Relaxed structures from a DFT study of interstitial Co at the 90° Shockley partial in Ge (Fd-3m)

They can include metastable forms and reference structures, such as a clean host or a free molecule. Learned potentials proposed many of the starting structures, and made any amorphous part.

The defect in the dipole's cell (CoGe576, charge +1, net moment 2 μB), relaxed in r2SCAN:
577
Lattice="19.6782 -19.7375 0.0104 21.9969 19.7375 -0.0297 0 0 16.0607" pbc="T T T"
Ge 20.51 -16.856 0.018
Ge 22.79 -16.015 0.014
Ge 15.74 -13.562 0.019
Ge 22.697 -13.558 0.01
Ge 18.06 -12.735 0.016
Ge 24.976 -12.691 0.006
Ge 11.003 -10.284 0.02
Ge 18.023 -10.268 0.011
Ge 24.949 -10.248 0.003
Ge 20.346 -9.449 0.008
Ge 20.376 -6.987 0.008
Ge 27.271 -6.989 -0.006
Ge 15.733 -6.159 0.002
Ge 22.701 -6.163 0.003
Ge 29.579 -6.188 0.016
Ge 8.612 -6.142 0.01
Ge 36.356 -3.825 0.019
Ge 8.53 -3.666 -0.002
Ge 15.835 -3.689 0.003
Ge 22.805 -3.702 0.003
Ge 29.614 -3.74 0.021
Ge 3.834 -2.877 0.021
Ge 18.208 -2.88 0.002
Ge 25.137 -2.877 -0.006
Ge 18.521 -0.427 0.009
Ge 1.138 0.415 0.034
Ge 20.855 0.416 -0.011
Ge 7.672 2.918 -0.005
Ge 21.144 2.868 0.002
Ge 14.355 3.019 0.016
Ge 23.488 3.701 0.002
Ge 37.842 3.707 -0.004
Ge 16.657 3.763 0.003
Ge 30.626 6.108 0.019
Ge 16.718 6.199 0.006
Ge 23.602 6.162 0
Ge 32.981 6.948 0.003
Ge 19.024 7.002 -0.002
Ge 25.942 6.977 0.003
Ge 19.048 9.449 0.001
Ge 25.979 9.445 -0.002
Ge 12.157 9.456 -0.015
Ge 14.458 10.249 0.022
Ge 21.352 10.275 -0.006
Ge 28.311 10.264 0.011
Ge 21.321 12.73 -0.007
Ge 28.29 12.742 -0.004
Ge 16.729 13.479 -0.011
Ge 23.623 13.561 -0.011
Ge 23.53 16.021 -0.012
Ge 18.92 16.819 -0.016
Ge 31.924 -2.963 0.146
Ge 3.502 -0.414 0.082
Ge 7.951 0.45 0.072
Ge 35.545 2.811 0.099
Ge 30.533 3.611 0.08
Ge 14.433 12.681 0.058
Ge 13.925 0.641 0.275
Ge 32.499 -0.612 0.641
Ge 11.605 0.649 1.304
Ge 34.778 -0.642 1.725
Ge 11.041 3.001 1.841
Ge 12.199 -6.081 1.944
Ge 12.235 -3.576 1.875
Ge 24.336 0.406 1.94
Ge 8.716 7.069 1.936
Ge 17.054 -16.855 2.027
Ge 19.348 -16.013 2.026
Ge 19.239 -13.556 2.021
Ge 26.124 -13.525 1.998
Ge 14.504 -12.793 2.022
Ge 21.541 -12.73 2.016
Ge 14.502 -10.295 2.011
Ge 21.505 -10.273 2.012
Ge 28.376 -10.248 1.981
Ge 16.842 -9.463 2.02
Ge 30.689 -9.495 2
Ge 9.834 -9.431 2.031
Ge 23.808 -9.438 2.012
Ge 30.68 -7.077 2.007
Ge 16.876 -6.983 2.022
Ge 23.835 -6.987 2.01
Ge 9.844 -6.922 2.014
Ge 19.222 -6.17 2.017
Ge 26.145 -6.168 2.002
Ge 5.037 -3.688 2.035
Ge 19.328 -3.703 2.021
Ge 26.236 -3.715 2.004
Ge 35.218 -3.027 2.016
Ge 21.677 -2.876 2.009
Ge 28.549 -2.912 2.04
Ge 7.358 -2.826 2.044
Ge 14.68 -2.817 1.988
Ge 28.803 -0.451 1.959
Ge 21.965 -0.422 1.991
Ge 17.491 0.422 2.039
Ge 39.385 0.419 1.993
Ge 4.266 2.887 2.015
Ge 17.713 2.879 2.015
Ge 24.635 2.86 2.002
Ge 34.13 3.536 2.032
Ge 20.034 3.702 2.011
Ge 27.019 3.651 2.006
Ge 6.51 3.77 1.98
Ge 13.269 3.897 1.997
Ge 27.116 6.132 2
Ge 34.156 6.06 1.996
Ge 20.142 6.159 2.007
Ge 13.296 6.302 2.01
Ge 29.477 6.934 2.048
Ge 15.606 7.031 2.014
Ge 22.461 6.992 2.006
Ge 29.501 9.436 2.019
Ge 15.61 9.458 2.025
Ge 22.499 9.453 2.005
Ge 17.905 10.269 2.01
Ge 24.819 10.28 2.003
Ge 17.873 12.71 2.014
Ge 24.797 12.746 2.001
Ge 20.158 13.546 2.001
Ge 27.116 13.582 2.004
Ge 20.064 15.996 1.998
Ge 22.34 16.844 1.994
Ge 22.031 19.306 2.005
Ge 32.966 -6.279 2.097
Ge 15.178 -0.385 2.085
Ge 4.673 0.436 2.089
Ge 31.674 2.762 2.116
Ge 32.95 -3.854 2.154
Ge 7.087 -0.354 2.197
Ge 31.101 0.35 2.396
Ge 11.742 -0.357 3.608
Ge 35.768 0.352 3.821
Ge 11.133 -2.765 3.91
Ge 38.181 -0.443 3.933
Ge 27.663 0.381 3.94
Ge 9.886 3.855 3.861
Ge 9.871 6.278 3.92
Ge 20.517 -16.851 4.034
Ge 22.795 -16.008 4.032
Ge 15.728 -13.583 4.023
Ge 22.692 -13.558 4.024
Ge 18.05 -12.749 4.024
Ge 24.979 -12.726 4.017
Ge 11.005 -10.3 4.03
Ge 18.023 -10.283 4.022
Ge 24.939 -10.283 4.015
Ge 20.345 -9.46 4.019
Ge 27.232 -9.465 3.997
Ge 13.334 -9.428 4.01
Ge 20.378 -6.998 4.019
Ge 27.234 -7.038 4.008
Ge 13.352 -6.923 3.986
Ge 29.544 -6.307 4.011
Ge 22.698 -6.167 4.016
Ge 8.683 -6.053 4.032
Ge 15.715 -6.131 4.027
Ge 29.571 -3.902 4.024
Ge 36.34 -3.777 4.046
Ge 22.802 -3.71 4.012
Ge 15.79 -3.649 4.035
Ge 8.673 -3.532 4.024
Ge 3.804 -2.886 4.032
Ge 18.185 -2.865 4.03
Ge 25.124 -2.885 4.007
Ge 3.482 -0.423 4.038
Ge 25.349 -0.429 3.985
Ge 1.156 0.425 4.014
Ge 20.872 0.413 4.035
Ge 28.148 2.814 4.04
Ge 35.484 2.82 3.988
Ge 14.29 2.907 3.981
Ge 21.154 2.868 4.017
Ge 7.621 3.018 4.014
Ge 16.601 3.709 4.018
Ge 23.499 3.698 4.009
Ge 37.807 3.686 3.989
Ge 16.695 6.162 4.02
Ge 23.615 6.164 4.008
Ge 32.991 6.927 4.016
Ge 19.005 6.977 4.013
Ge 25.958 6.983 4.005
Ge 12.159 7.072 4.014
Ge 19.038 9.427 4.012
Ge 12.151 9.49 4.02
Ge 25.999 9.462 4.006
Ge 14.464 10.245 4.038
Ge 21.339 10.265 4.012
Ge 28.336 10.3 4.017
Ge 21.31 12.722 4.01
Ge 28.338 12.796 4.006
Ge 16.719 13.518 4.023
Ge 23.61 13.551 4.006
Ge 23.509 16.008 4.001
Ge 18.906 16.843 3.997
Ge 18.5 -0.412 4.087
Ge 14.035 0.445 4.064
Ge 30.637 6.083 4.082
Ge 14.447 12.668 4.071
Ge 31.8 -3.006 4.179
Ge 30.591 3.578 4.158
Ge 8.052 0.63 4.3
Ge 31.24 -0.653 4.706
Ge 10.361 0.641 5.341
Ge 28.921 -0.644 5.747
Ge 34.896 -0.454 5.946
Ge 39.353 0.408 5.941
Ge 10.92 2.983 5.87
Ge 17.017 -16.866 6.032
Ge 19.321 -16.028 6.037
Ge 19.224 -13.568 6.035
Ge 26.123 -13.509 6.039
Ge 14.552 -12.741 6.029
Ge 21.529 -12.742 6.033
Ge 14.528 -10.262 6.015
Ge 21.493 -10.285 6.03
Ge 28.384 -10.258 6
Ge 23.796 -9.457 6.022
Ge 30.683 -9.462 6.036
Ge 9.835 -9.443 6.039
Ge 16.861 -9.447 6.026
Ge 16.892 -6.977 6.023
Ge 23.817 -7.01 6.025
Ge 30.678 -7.042 6.043
Ge 9.845 -6.937 6.035
Ge 19.234 -6.167 6.025
Ge 26.122 -6.204 6.016
Ge 12.193 -6.091 6.01
Ge 26.183 -3.768 6.019
Ge 5.02 -3.709 6.028
Ge 19.343 -3.706 6.024
Ge 12.223 -3.588 5.985
Ge 28.486 -3.022 6.005
Ge 21.691 -2.875 6.022
Ge 35.171 -2.923 6.026
Ge 7.321 -2.821 6.02
Ge 21.985 -0.424 6.035
Ge 24.319 0.421 6.015
Ge 4.273 2.9 6.028
Ge 17.698 2.871 6.029
Ge 24.625 2.874 6.023
Ge 13.23 3.743 5.998
Ge 20.028 3.694 6.02
Ge 26.996 3.687 6.024
Ge 34.307 3.665 6.029
Ge 6.522 3.794 6.043
Ge 34.229 6.142 6.015
Ge 13.264 6.188 6.006
Ge 20.139 6.154 6.02
Ge 27.104 6.157 6.022
Ge 8.732 7.047 5.956
Ge 15.57 6.988 6.027
Ge 22.462 6.981 6.016
Ge 15.591 9.428 6.042
Ge 22.498 9.442 6.015
Ge 29.495 9.454 6.03
Ge 17.894 10.241 6.018
Ge 24.818 10.266 6.014
Ge 17.872 12.683 6.012
Ge 24.791 12.732 6.009
Ge 20.15 13.551 6.012
Ge 27.108 13.564 6.011
Ge 20.064 16.009 6.008
Ge 22.344 16.85 6.007
Ge 22.042 19.316 5.981
Ge 32.977 -6.269 6.085
Ge 32.955 -3.848 6.138
Ge 14.634 -2.816 6.068
Ge 6.808 -0.383 6.129
Ge 4.506 0.434 6.067
Ge 17.32 0.427 6.097
Ge 31.984 2.8 6.139
Ge 29.457 6.966 6.054
Ge 14.894 -0.348 6.204
Ge 32.615 0.387 6.42
Ge 10.23 -0.389 7.619
Ge 10.854 -2.802 7.916
Ge 27.948 0.344 7.851
Ge 36.044 0.382 7.919
Ge 9.889 3.843 7.911
Ge 20.508 -16.856 8.043
Ge 22.789 -16.016 8.043
Ge 15.737 -13.564 8.042
Ge 22.696 -13.559 8.039
Ge 18.056 -12.735 8.044
Ge 24.975 -12.692 8.037
Ge 11.008 -10.294 8.048
Ge 18.023 -10.268 8.04
Ge 24.947 -10.25 8.033
Ge 13.345 -9.454 8.024
Ge 20.345 -9.449 8.038
Ge 27.249 -9.433 8.008
Ge 13.379 -6.965 8.001
Ge 20.376 -6.987 8.038
Ge 27.268 -6.994 8.024
Ge 15.734 -6.159 8.033
Ge 22.701 -6.163 8.034
Ge 29.575 -6.194 8.046
Ge 8.613 -6.142 8.039
Ge 36.332 -3.807 7.999
Ge 8.531 -3.666 8.028
Ge 15.835 -3.69 8.033
Ge 22.806 -3.702 8.035
Ge 3.834 -2.876 8.05
Ge 18.208 -2.88 8.032
Ge 25.139 -2.877 8.025
Ge 18.523 -0.428 8.041
Ge 25.522 -0.434 7.959
Ge 38.347 -0.442 7.984
Ge 20.858 0.415 8.021
Ge 28.197 2.812 7.987
Ge 35.525 2.818 8.032
Ge 7.673 2.919 8.025
Ge 21.144 2.867 8.031
Ge 14.353 3.019 8.046
Ge 23.488 3.7 8.028
Ge 37.827 3.708 8.027
Ge 16.655 3.763 8.033
Ge 30.645 6.092 8.043
Ge 16.717 6.199 8.035
Ge 23.604 6.161 8.028
Ge 9.864 6.264 7.965
Ge 32.994 6.936 8.019
Ge 12.162 7.037 8.008
Ge 19.023 7.001 8.027
Ge 25.944 6.976 8.03
Ge 19.048 9.448 8.027
Ge 25.979 9.445 8.027
Ge 12.157 9.457 8.016
Ge 21.35 10.277 8.021
Ge 28.311 10.265 8.037
Ge 21.319 12.733 8.017
Ge 28.29 12.742 8.025
Ge 16.722 13.497 8.009
Ge 23.622 13.563 8.018
Ge 23.53 16.022 8.014
Ge 18.9 16.829 8.013
Ge 29.607 -3.749 8.054
Ge 3.502 -0.413 8.11
Ge 1.137 0.416 8.057
Ge 7.953 0.451 8.102
Ge 30.608 3.589 8.066
Ge 14.457 10.251 8.051
Ge 14.434 12.683 8.083
Ge 31.918 -2.993 8.18
Ge 13.924 0.641 8.305
Ge 32.467 -0.647 8.694
Ge 11.605 0.649 9.335
Ge 34.778 -0.657 9.723
Ge 12.235 -3.576 9.905
Ge 11.04 3.001 9.871
Ge 17.056 -16.858 10.046
Ge 19.239 -13.557 10.047
Ge 26.124 -13.525 10.029
Ge 14.505 -12.793 10.047
Ge 21.541 -12.73 10.045
Ge 14.502 -10.295 10.041
Ge 21.505 -10.273 10.042
Ge 28.375 -10.248 10.012
Ge 16.842 -9.463 10.05
Ge 30.688 -9.495 10.032
Ge 23.808 -9.437 10.043
Ge 30.68 -7.077 10.038
Ge 23.836 -6.986 10.041
Ge 9.845 -6.922 10.042
Ge 19.222 -6.17 10.048
Ge 26.146 -6.168 10.033
Ge 12.199 -6.081 9.973
Ge 26.238 -3.715 10.036
Ge 35.221 -3.038 10.023
Ge 21.679 -2.876 10.04
Ge 14.68 -2.816 10.018
Ge 21.971 -0.421 10.023
Ge 28.806 -0.45 9.991
Ge 24.346 0.405 9.971
Ge 39.387 0.417 10.005
Ge 4.265 2.887 10.045
Ge 17.713 2.88 10.045
Ge 24.642 2.859 10.021
Ge 34.137 3.529 10.012
Ge 27.029 3.65 10.012
Ge 20.034 3.703 10.04
Ge 6.509 3.77 10.01
Ge 13.269 3.897 10.028
Ge 27.118 6.13 10.025
Ge 34.16 6.056 10.024
Ge 20.142 6.159 10.036
Ge 13.296 6.302 10.04
Ge 15.606 7.031 10.043
Ge 22.461 6.992 10.034
Ge 8.715 7.068 9.967
Ge 29.502 9.435 10.042
Ge 22.498 9.453 10.032
Ge 17.905 10.268 10.035
Ge 24.819 10.28 10.031
Ge 17.873 12.71 10.026
Ge 24.797 12.746 10.029
Ge 20.159 13.544 10.026
Ge 27.116 13.582 10.032
Ge 20.066 15.993 10.012
Ge 22.34 16.843 10.019
Ge 22.033 19.306 10.027
Ge 19.349 -16.014 10.053
Ge 9.834 -9.431 10.053
Ge 16.877 -6.982 10.053
Ge 32.969 -6.289 10.128
Ge 5.037 -3.688 10.063
Ge 19.329 -3.703 10.051
Ge 28.55 -2.911 10.071
Ge 7.358 -2.825 10.073
Ge 15.177 -0.385 10.115
Ge 4.674 0.436 10.117
Ge 17.491 0.423 10.069
Ge 31.681 2.76 10.146
Ge 29.478 6.933 10.059
Ge 15.61 9.458 10.053
Ge 32.956 -3.867 10.187
Ge 7.088 -0.354 10.226
Ge 31.101 0.351 10.44
Ge 11.741 -0.357 11.638
Ge 35.832 0.313 11.793
Ge 11.132 -2.765 11.94
Ge 35.518 2.796 11.927
Ge 9.886 3.854 11.891
Ge 15.731 -13.582 12.046
Ge 24.98 -12.724 12.047
Ge 24.942 -10.28 12.045
Ge 20.346 -9.46 12.05
Ge 27.235 -9.46 12.028
Ge 13.335 -9.426 12.038
Ge 20.378 -6.998 12.049
Ge 27.24 -7.031 12.039
Ge 13.352 -6.92 12.016
Ge 29.55 -6.294 12.042
Ge 22.699 -6.166 12.047
Ge 36.366 -3.801 12.034
Ge 22.803 -3.709 12.044
Ge 25.125 -2.884 12.039
Ge 38.228 -0.464 11.962
Ge 25.358 -0.429 12.02
Ge 1.159 0.424 12.037
Ge 27.677 0.378 11.978
Ge 14.29 2.907 12.011
Ge 21.157 2.869 12.044
Ge 7.62 3.017 12.044
Ge 16.602 3.709 12.048
Ge 23.503 3.698 12.032
Ge 37.83 3.684 12.02
Ge 16.695 6.162 12.049
Ge 23.615 6.165 12.035
Ge 9.871 6.277 11.951
Ge 32.98 6.937 12.029
Ge 19.005 6.978 12.042
Ge 25.958 6.982 12.03
Ge 12.158 7.07 12.044
Ge 19.037 9.429 12.039
Ge 25.998 9.461 12.034
Ge 21.34 10.263 12.041
Ge 28.336 10.299 12.042
Ge 21.311 12.719 12.035
Ge 28.338 12.795 12.035
Ge 16.727 13.495 12.046
Ge 23.612 13.55 12.034
Ge 23.51 16.007 12.027
Ge 18.929 16.826 12.026
Ge 20.518 -16.851 12.061
Ge 22.796 -16.007 12.062
Ge 22.693 -13.556 12.054
Ge 18.054 -12.751 12.053
Ge 11.003 -10.291 12.057
Ge 18.023 -10.283 12.051
Ge 8.682 -6.053 12.061
Ge 15.715 -6.13 12.057
Ge 29.582 -3.885 12.057
Ge 15.79 -3.648 12.065
Ge 8.672 -3.532 12.054
Ge 3.805 -2.888 12.061
Ge 18.185 -2.864 12.059
Ge 3.483 -0.424 12.066
Ge 18.5 -0.411 12.116
Ge 14.035 0.445 12.094
Ge 20.873 0.414 12.063
Ge 28.122 2.817 12.059
Ge 30.623 6.1 12.106
Ge 12.151 9.488 12.05
Ge 14.465 10.238 12.07
Ge 14.449 12.659 12.101
Ge 31.815 -2.983 12.204
Ge 30.54 3.601 12.151
Ge 8.05 0.629 12.33
Ge 31.298 -0.616 12.753
Ge 10.36 0.64 13.372
Ge 28.957 -0.621 13.793
Ge 34.962 -0.644 13.942
Ge 10.92 2.982 13.9
Ge 14.529 -10.253 14.045
Ge 28.382 -10.26 14.03
Ge 26.128 -6.196 14.047
Ge 12.192 -6.089 14.041
Ge 26.192 -3.758 14.05
Ge 12.222 -3.586 14.015
Ge 28.497 -3.001 14.036
Ge 24.317 0.422 14.044
Ge 39.375 0.406 13.968
Co 35.092 1.656 14.017
Ge 13.23 3.741 14.028
Ge 20.031 3.695 14.049
Ge 13.264 6.187 14.036
Ge 20.139 6.156 14.05
Ge 34.236 6.217 14.045
Ge 8.731 7.046 13.986
Ge 22.463 6.981 14.046
Ge 22.498 9.442 14.046
Ge 17.896 10.237 14.049
Ge 24.819 10.265 14.044
Ge 17.878 12.679 14.045
Ge 24.791 12.731 14.04
Ge 20.158 13.54 14.044
Ge 27.108 13.562 14.041
Ge 20.075 15.994 14.04
Ge 22.35 16.846 14.038
Ge 22.059 19.314 14.011
Ge 17.026 -16.872 14.064
Ge 19.329 -16.027 14.069
Ge 19.227 -13.567 14.066
Ge 26.122 -13.51 14.069
Ge 14.578 -12.732 14.059
Ge 21.532 -12.74 14.063
Ge 21.495 -10.283 14.061
Ge 23.799 -9.454 14.052
Ge 30.681 -9.467 14.066
Ge 9.832 -9.438 14.068
Ge 16.864 -9.444 14.057
Ge 16.893 -6.975 14.053
Ge 23.821 -7.005 14.055
Ge 30.673 -7.047 14.074
Ge 9.843 -6.933 14.065
Ge 32.974 -6.288 14.117
Ge 19.235 -6.167 14.055
Ge 5.019 -3.71 14.058
Ge 19.343 -3.705 14.054
Ge 35.191 -3.086 14.06
Ge 21.69 -2.875 14.052
Ge 7.32 -2.822 14.05
Ge 14.634 -2.815 14.098
Ge 21.984 -0.423 14.064
Ge 4.504 0.433 14.098
Ge 17.32 0.427 14.126
Ge 4.272 2.9 14.059
Ge 17.7 2.872 14.058
Ge 24.618 2.875 14.052
Ge 26.984 3.691 14.053
Ge 6.521 3.793 14.073
Ge 34.136 3.765 14.101
Ge 27.096 6.16 14.052
Ge 15.572 6.986 14.058
Ge 29.448 6.974 14.084
Ge 15.593 9.425 14.074
Ge 29.491 9.461 14.06
Ge 32.922 -3.867 14.17
Ge 6.806 -0.384 14.159
Ge 14.894 -0.347 14.233
Ge 31.843 2.872 14.18
Ge 32.691 0.504 14.443
Ge 10.23 -0.389 15.65
Ge 10.853 -2.801 15.947
Ge 27.938 0.346 15.886
Ge 9.888 3.842 15.942
Ge 27.251 -9.43 16.038
Ge 13.378 -6.963 16.032
Ge 38.392 -0.453 16.013
Ge 25.514 -0.433 15.989
Ge 36.097 0.359 16.005
Ge 28.152 2.814 16.035
Ge 9.864 6.263 15.995
Ge 12.162 7.035 16.038
Ge 13.344 -9.452 16.057
